DFT results

r²SCAN predicts that the (110) surface plane of Sc₂Ni₆Si in C2/m, No. 12 (8.6 Å slab) has a specific surface energy of 2.24 J/m².
r²SCAN predicts that the (010) surface plane of SrNiF₄ in Cmc2₁, No. 36 (21.5 Å slab) (remark: not the ground state) has an electron affinity (EA) of 3.54 eV.